When NaLa5S8 in I-4 (face: (0 0 1)) is calculated with r2SCAN+rVV10, with faces that PET-OMat relaxed and DFT didn't, the formation energy of a 5 nm nanoparticle (slabs relaxed with an MLIP only) is -2.332 eV atom⁻¹.